Computed values

## Pt2TiO6 (P42/mnm), temperature: 300, mass of: Pt, mass: 47.9
Boltzmann equation in r2SCAN+U, with Pt's mass set to 47.9 results
fraction of κL due to wave-like tunneling at 300 K from the r2SCAN+U Boltzmann transport equation with one element's atomic mass altered: 1.62 %
four-phonon scattering fraction for heat-carrying phonons at 300 K (BTE, r2SCAN+U, one element's mass changed): 5.8 %
Λ50 at 300 K (phonon BTE, r2SCAN+U, mass of one element changed): 70.0 nm
lattice thermal conductivity along the a axis at 300 K from the Boltzmann transport equation using r²SCAN+U, with the mass of one element altered: 29.19 W/m-K
κ_lat,b(300 K) from r²SCAN+U BTE calculations with the mass of one atomic species changed: 29.19 W/m-K
r²SCAN+U Boltzmann transport lattice thermal conductivity κ_lat along c at 300 K with one element assigned a different mass: 37.30 W/m-K

## LiAlGe2As4 (I-4)
r2SCAN+rVV10 results
E_f: -0.30 eV atom⁻¹

## Sr3GeV2O9 (P-3m1)
r2SCAN meta-GGA results
largest local moment: 0.82 μ_B
volume magnetization μ0M: 0.14 T
Fermi-level spin polarization magnitude: 100 %
ferromagnetic stabilization energy relative to the lowest competing magnetic order: 5.7 meV per magnetic atom

## BeAl2SiN4 (I-42m)
HSE06 hybrid DFT results
theoretical electronic band gap: 4.69 eV

## Rb2ErCl5 (Pnma)
r2SCAN+rVV10 results
V/N: 30.1 Å³ per atom

## SnTaS2 (P63/mmc)
r2SCAN+rVV10 results
elastic shear modulus: 33 GPa
E: 89 GPa

## Fe2Si3 (Pbcn), spin-paired calculation
r2SCAN meta-GGA results
E_f: -0.20 eV atom⁻¹

## Mg3CoO4 (R-3m)
r2SCAN+U results
theoretical electronic band gap: 2.93 eV

## Be3Al2Si6O18 (P6/mcc)
r2SCAN, Reuss's bound at 300 K results
r2SCAN-calculated K_Reuss at 300 K: 181.7 GPa
experiment: bulk modulus = 181 GPa (beryl, single crystal, 298 K, adiabatic)

## Li2TaNbO6 (R3)
HSE06 hybrid DFT results
V/N: 10.5 Å³ per atom

## CsHgCl3 (Pnma)
r2SCAN meta-GGA results
ρ: 4.18 g/cc
formation energy with respect to competing phases: 63 meV atom⁻¹
cohesive energy of the solid: 2.39 eV atom⁻¹

## BeSnN2 (Pna21)
r2SCAN meta-GGA results
magnetic moment per atom: 0.00 Bohr magnetons per atom

## CsSn3BiSb2 (Pnma), temperature: 900, bands: hse06, carriers: electrons, doping: 19
strained cells' levels (r2SCAN, without spin-orbit coupling) results
deformation potential Ξ of the conduction band: 1.9 eV

## Hg2WO4 (C2/c)
r2SCAN with independent particles and HSE06's gap, at 589 nm results
birefringence Δn at 589 nm for a photon energy below the direct gap: 0.539
real part of the refractive index at 589 nm (provided the direct gap exceeds the photon energy): 2.47

## Na2MgSi (P4/nmm)
r2SCAN+rVV10 results
highest principal lattice thermal conductivity (LTC) at 300 K from an r2SCAN phonon BTE calculation: 2.14 W/m-K

## GeSiB2As4O13 (P1)
HSE06, of the electrons alone, at long wavelengths results
birefringence δ: 0.148
refractive index: 1.544